Computed values

elpasolite Cs<sub>2</sub>NaScF<sub>6</sub>
functional: r2SCAN meta-GGA
volumetric mass density: 4.33 g cm⁻³
decomposition energy ΔE<sub>d</sub> (compound minus competing phases): -34 meV per atom
cohesive energy (E<sub>coh</sub>): 4.76 eV/atom

SmTeF in P4/nmm, #129
functional: r2SCAN+rVV10
volumetric mass density: 7.71 g cm⁻³

SrAg in Pm-3m, #221
functional: DFT (PBE)
volumetric mass density: 5.32 g cm⁻³
decomposition energy ΔE<sub>d</sub> (compound minus competing phases): 53 meV per atom
cohesive energy (E<sub>coh</sub>): 2.34 eV/atom
electronic DOS g(E<sub>F</sub>): 0.90 per eV per atom
expt.: SrAg (orthorhombic, Pnma): density 5.13 g/cm³ (X-ray diffraction)

Fe<sub>2</sub>NiIr in I4/mmm, #139
functional: r2SCAN meta-GGA
volumetric mass density: 12.22 g cm⁻³
decomposition energy ΔE<sub>d</sub> (compound minus competing phases): 57 meV per atom
cohesive energy (E<sub>coh</sub>): 5.38 eV/atom
electronic DOS g(E<sub>F</sub>): 0.60 per eV per atom

Na<sub>2</sub>PdH<sub>6</sub> in Fm-3m, #225
functional: r2SCAN meta-GGA
volumetric mass density: 2.74 g cm⁻³
decomposition energy ΔE<sub>d</sub> (compound minus competing phases): 0 meV per atom
cohesive energy (E<sub>coh</sub>): 2.50 eV/atom

NaLiZnTe<sub>2</sub> in I-4m2, #119
functional: r2SCAN+rVV10
volumetric mass density: 4.45 g cm⁻³
decomposition energy ΔE<sub>d</sub> (compound minus competing phases): 72 meV per atom
cohesive energy (E<sub>coh</sub>): 2.73 eV/atom

Tl<sub>2</sub>Hg<sub>3</sub>S<sub>4</sub> in C2/c, #15
functional: r2SCAN+rVV10
volumetric mass density: 8.26 g cm⁻³
decomposition energy ΔE<sub>d</sub> (compound minus competing phases): -10 meV per atom
cohesive energy (E<sub>coh</sub>): 2.45 eV/atom

K<sub>4</sub>Ba<sub>2</sub>As<sub>2</sub>O in I4/mmm, #139
functional: r2SCAN+rVV10
volumetric mass density: 3.78 g cm⁻³
cohesive energy (E<sub>coh</sub>): 3.06 eV/atom